Computed values

Within r2SCAN+rVV10, one CH4 molecule in ordinary-density a-SiO2 constructed with a bond-switching algorithm (diffusion bottleneck of a single cell, in an Si7O7 ring, centered 2.23 Å from the closest atom of the guest-free glass, closest contact d(H–O) = 1.95 Å) (remark: not checked against measurements; the glass is a bond-switching model) is found to have a barrier to permeation (highest point of the easiest path through the glass, relative to the free gas) of 1.32 eV, a barrier to diffusion (highest point of the easiest path through the glass, relative to the lowest site) of 1.53 eV and a zero-point correction to the barrier to permeation of 0.16 eV.
Within r2SCAN, a Ga atom (bonded to 5 O; 3.14 Å from the defect) at interstitial H (charge +1; as a hydroxyl; nearest metals Ga at 2.4 Å, Zn at 2.6 Å, Ga at 2.6 Å, In at 2.7 Å and In at 2.7 Å) in InGaZnO4 (amorphous, quench rate = 270 K/ps) (remark: such values missed their lab check; a learned potential made the glass) is found to have a quadrupole coupling C_Q of ⁷¹Ga of 16.5 MHz and a field-gradient asymmetry η of 0.89.
Within transition-state theory on HSE06-D3(BJ)//r2SCAN+rVV10, the etch step (*Si)2(*SiBr)SiBr + HF(g) → (*Si)2(*SiBr)SiF + HBr(g) (HF replacing Br) on Si(100)(2×1) with two Br atoms per dimer (one on each Si) (simulation box with 1.18 nm² in-plane area) (remark: r2SCAN+rVV10 missed its lab check on barriers) is found to have a log10 of the rate of crossing the barrier in s⁻¹ (from the gas at 1 Torr, per free site, 25 °C) of -14.9, a log10 of the rate of crossing the barrier in s⁻¹ (from the gas at 1 Torr, per free site, 250 °C) of -7.3, a log10 of the rate of crossing the barrier in s⁻¹ (from the gas at 1 Torr, per free site, 600 °C) of -3.1 and a log10 of the rate constant of crossing the barrier in s⁻¹ (from the adsorbed state, 25 °C) of -6.8.
RuOF4(a) + AlH2(a) → RuOF3(a) + AlH2F(a) on a Ru(0001) surface was studied in RPBE//rev-vdW-DF2 (remark: this method puts whole depositions too far uphill), where its reaction energy (each species adsorbed separately) equals -2.53 eV.
Mn replacing Hf in monoclinic HfO2 (space group P21/c) (charge +1, spin 2, about C1 symmetry, nucleus: O with 1 Mn at 1.93 Å and 2 Hf at 2.14 to 2.24 Å, 1.93 Å from the atom with the most spin) was studied in DD-PBE0 on HSE06 geometries (remark: the ground state is unsure), where its isotropic ¹⁷O hyperfine coupling a equals -0.81 MHz, its axial ¹⁷O hyperfine coupling b (A∥ = a + 2b) equals 4.32 MHz, its quadrupole coupling eQVzz/h of ¹⁷O equals -5.14 MHz and its net spin on the atom (in its Voronoi cell) equals 0.055 electrons.